## elementary step CH$_3$C(C)NH$_2$* + * → CH$_3$C(C)NH* + H* on Rh(111)
harmonic transition-state theory on RPBE//rev-vdW-DF2 results
log10 of the forward rate constant in s⁻¹ (200 °C): 4.6
log10 of the forward rate constant in s⁻¹ (300 °C): 6.3
log10 of the forward rate constant in s⁻¹ (400 °C): 7.4
log10 of the backward rate constant in s⁻¹ (300 °C, per site at unit coverages): 5.0

## bond-breaking step that turns adsorbed CH$_3$C(CH)CH$_2$ into adsorbed CH$_2$C(CH)CH$_2$ plus hydrogen adatom on Al/Rh-terminated RhAl(110)
harmonic transition-state theory on RPBE//rev-vdW-DF2 results
log10 of the forward rate constant in s⁻¹ (200 °C): 2.8
log10 of the forward rate constant in s⁻¹ (300 °C): 4.5
log10 of the forward rate constant in s⁻¹ (400 °C): 5.7
log10 of the backward rate constant in s⁻¹ (300 °C, per site at unit coverages): 9.1

## CH$_3$NC(CH$_3$)(O)NCH$_3$(a) → CH$_3$NC(CH$_3$)O(a) + CH$_3$N(a) on the ruthenium (0001) surface
harmonic transition-state theory on optB88-vdW//rev-vdW-DF2 results
remark: the same calculation in rev-vdW-DF2 missed its lab check on barriers
log10 of the forward rate constant in s⁻¹ (200 °C): 10.8
log10 of the forward rate constant in s⁻¹ (300 °C): 11.3
log10 of the forward rate constant in s⁻¹ (400 °C): 11.7
log10 of the backward rate constant in s⁻¹ (300 °C, per site at unit coverages): -4.7

## elementary step CHCHCHCCH* → CHCHCCH* + CH* over (Ni,Si)-terminated NiSi(010) indexed with b < a < c
harmonic transition-state theory on optB88-vdW//rev-vdW-DF2 results
remark: the same calculation in rev-vdW-DF2 missed its lab check on barriers
log10 of the forward rate constant in s⁻¹ (200 °C): -0.8
log10 of the forward rate constant in s⁻¹ (300 °C): 1.6
log10 of the forward rate constant in s⁻¹ (400 °C): 3.3
log10 of the backward rate constant in s⁻¹ (300 °C, per site at unit coverages): -1.5

## the reaction Mo((CH3)3CN)2(N(CH3)2)2* → Mo((CH3)3CN)2(CH3NCH2)(N(CH3)2)* + H* on Mo(110) precovered with 3.4 C2H5 per nm², 1.75 nm² cell
harmonic transition-state theory on rev-vdW-DF2 results
remark: this method missed its lab check on clean surfaces' barriers; the layer rearranges into a higher form than its reference, and a lower one may exist; may be too fast, as any rise to the separated fragments isn't counted
log10 of the forward rate constant in s⁻¹ (200 °C): 9.6
log10 of the forward rate constant in s⁻¹ (300 °C): 10.2
log10 of the forward rate constant in s⁻¹ (400 °C): 10.7
log10 of the reaction probability per collision from the gas (300 °C, if the layer doesn't block it): 0.0

## AlH$_2$I* -> AlHI* + H* on γ-TiAl(110) with Al termination
harmonic transition-state theory on RPBE//rev-vdW-DF2 results
remark: a bond is so stretched that an adsorbate may be little more than its pieces
log10 of the forward rate constant in s⁻¹ (200 °C): 11.7
log10 of the forward rate constant in s⁻¹ (300 °C): 11.9
log10 of the forward rate constant in s⁻¹ (400 °C): 12.0

## the reaction Ti(N(CH3)2)3(NH3)(Cp)* → Ti(N(CH3)2)3(Cp)* + NH3* on N/Ti-terminated TiN(100)
harmonic transition-state theory on optB88-vdW//rev-vdW-DF2 results
remark: the same calculation in rev-vdW-DF2 missed its lab check on barriers; only an estimate, as no saddle converged
log10 of the forward rate constant in s⁻¹ (200 °C): 9.9
log10 of the forward rate constant in s⁻¹ (300 °C): 10.4
log10 of the forward rate constant in s⁻¹ (400 °C): 10.8
log10 of the backward rate constant in s⁻¹ (300 °C, per site at unit coverages): 7.1

## the reaction HCl* → Cl* + H* on Mo/Si-terminated tetragonal MoSi2(110)
harmonic transition-state theory on RPBE//rev-vdW-DF2 results
remark: the saddle is mainly another motion than the bond's breaking
log10 of the forward rate constant in s⁻¹ (200 °C): 13.0
log10 of the forward rate constant in s⁻¹ (300 °C): 13.1
log10 of the forward rate constant in s⁻¹ (400 °C): 13.0
log10 of the backward rate constant in s⁻¹ (300 °C, per site at unit coverages): 3.2
log10 of the reaction probability per collision from the gas (300 °C): -1.4